{"compound": "TiWTe8", "space_group": "P422", "system": "(001)-plane biaxial strain: +2.4%", "method": "GGA-PBEsol", "atomic volume [Å³ per atom]": 29.1}